Formula	Symmetry	System	Method	Remark	Surface energy γ [J m-2]
Na$_{2}$MgSiO$_{4}$	Pc	(10-2) slab	DFT (r2SCAN)	-	1.02
Ba$_{2}$SrIn$_{2}$O$_{6}$	I4/mmm	(001) slab	DFT (r2SCAN)	-	0.66
Cu$_{7}$CdIn$_{8}$Te$_{16}$	I-4	(112) slab	DFT (r2SCAN)	-	0.37
Mg3Pd3Zn2	Immm	(011) surface	DFT (r2SCAN)	-	1.26
Mn$_{5}$Co$_{3}$	Cmmm	(100) slab	DFT (r2SCAN)	-	2.31
BaCuSb$_{2}$	P4/nmm	(201) slab	r2SCAN+rVV10	-	0.64
Rb$_{2}$HgSe$_{2}$	Pbam	(110) slab	r2SCAN+rVV10	-	0.26
NiIr$_{3}$	I4/mmm	(111) slab	DFT (r2SCAN)	-	2.67
Ti$_{3}$GaC$_{2}$ MAX phase	-	(10-11) slab	DFT (r2SCAN)	-	2.30
hcp yttrium	-	(10-12) slab	DFT (r2SCAN)	-	1.12
K$_{3}$CuS$_{2}$	R-3c	(10-10) slab	DFT (r2SCAN)	-	0.37
Hg$_{2}$SeS	P-4m2	(102) slab	r2SCAN+rVV10	-	0.31
Lu$_{2}$Au$_{2}$Sn	P4/mbm	(221) slab	DFT (r2SCAN)	-	1.18
CaNiGe2	Cmcm	(131) surface, no spin	DFT (r2SCAN)	-	0.97
Hf$_{6}$CN$_{2}$	P-31m	(201) slab	DFT (r2SCAN)	-	1.87
Si$_{3}$C	P-4m2	(101) slab	DFT (r2SCAN)	-	0.76
HoOs2	P63/mmc	(20-23) surface	DFT (r2SCAN)	-	2.43
Mg$_{2}$Cu	Fddd	(013) slab	DFT (r2SCAN)	-	1.02
Gd2AgIn3	Pmm2	(010) surface	DFT (r2SCAN)	-	1.02
Ti$_{4}$AlGe$_{7}$	I-4m2	(001) slab	DFT (PBEsol)	-	1.39
Na$_{3}$Au$_{2}$Sn	Fmm2	(010) slab	DFT (r2SCAN)	-	0.34
niobium indium carbide MAX phase	P6$_{3}$/mmc	(0001) slab	DFT (r2SCAN)	-	1.91
Cs$_{16}$CaHg$_{7}$I$_{8}$Br$_{24}$	Cm	(100) slab	DFT (r2SCAN)	-	0.09
LuNiGa	Pnma	(201) slab, spin polarization neglected	DFT (r2SCAN)	-	1.58
olivine-type Mg$_{2}$SnSe$_{4}$	-	(100) slab	r2SCAN+rVV10	-	0.44
Ti$_{3}$PtC	Cmcm	(130) slab	DFT (r2SCAN)	-	2.00
BaCu$_{4}$Ge$_{2}$	R-3m	(0001) slab	DFT (r2SCAN)	-	0.90
Rb$_{2}$InGe$_{4}$As$_{7}$	Cm	(100) slab	r2SCAN+rVV10	-	0.33
In$_{3}$AlP$_{4}$	P-43m	(331) slab	DFT (r2SCAN)	may be polar	0.99
CuAlP$_{2}$S$_{6}$	P2$_{1}$/c	(001) slab	DFT (r2SCAN)	-	0.04
VZnAl$_{2}$	P4/mmm	(111) slab	DFT (r2SCAN)	-	1.23
NaSrSb	Pnma	(100) slab	DFT (r2SCAN)	-	0.60